First-principles data

formula	space group	functional	atomic volume [Å³ per atom]
Rb3H2(OH)	P2/m	r2SCAN+rVV10	21.3
Bi(BF4)F2	P21, no. 4	r2SCAN+rVV10	12.6